r2SCAN+rVV10 predicts that monoclinic PbI$_2$ [C2/m] has a magnetic moment per atom of 0.00 μB per atom. DFT (r2SCAN) gives triclinic KVMoO$_6$ [P$\bar{1}$] a magnetic moment per atom of 0.00 μB per atom.